Calculated properties

compound & space group & case & method & remark & density of states within about 0.2 eV of the Fermi level [states/eV per atom] \\
\hline
orthorhombic nickel antimonide (NiSb$_{2}$) & Pnnm & (010) facet, 6.3-Å-thick slab & r²SCAN+rVV10 & - & 0.832 \\
tetragonal Pd-In compound PdIn$_{2}$ (010) & I4/mmm & 9.1-Å-thick slab & r2SCAN & doubtful & 0.451 \\
hexagonal zirconium molybdenum phosphide (ZrMoP) & P$\bar{6}$2m & (10$\bar{1}$0) facet, 6.0-Å-thick slab & PBE & doubtful & 0.618 \\
B1 YSb (001) & - & 18.4-Å-thick slab & PBEsol & - & 0.125 \\
NiAgAl2 & R3m & (11-20) surface, 8.6 Å film & PBE & doubtful & 0.596 \\
monoclinic zirconium titanium selenide (ZrTiSe$_{4}$) & P2/m & two-dimensional structure, 1-layer & LDA & doubtful & 0.177 \\
hexagonal NbSi$_{2}$ & - & - & LDA & - & 0.368 \\
YCu & - & (110) film, about 7 Å thick, with Sc for the outermost Y & PBE & - & 1.086 \\
tetragonal Li-Ag compound LiAg$_{3}$ (100) & I4/mmm & 6.0-Å-thick slab & WC & doubtful & 0.376 \\
ZrTiGe2Si2 & F222 & (110) surface, 6.5 Å film & r²SCAN+rVV10 & - & 0.455 \\
D023-ZrGa$_{3}$ (100) & - & 6.0-Å-thick slab & PBE & - & 0.425 \\
Na2Au3 & - & (100) film, about 7 Å thick, with Pd for the outermost Au & PBE & doubtful & 0.522 \\